[DFT (r2SCAN)] CuMo2Ti3 (P-3m1, no. 164): density = 7.273 g/cm³, mean distance to the nearest neighbour = 2.671 Å, lattice constant a = 4.402 Å, lattice constant c = 5.429 Å, mean distance from the Mo site to its 11 nearest neighbours = 2.798 Å
[DFT (r2SCAN)] Au2O4Zn (Fd-3m, no. 227): density = 9.587 g/cm³, mean distance to the nearest neighbour = 2.068 Å, lattice constant a = 8.984 Å